crystal, symmetry, theory, remark, mixing energy relative to Bi3Sb2Se2 and Bi3As2Se2 in the C2/m structure [meV atom⁻¹]
As1 Bi6 Sb3 Se4, No. 1, LDA, doubtful: it includes the strain energy of another functional's geometry, 3.595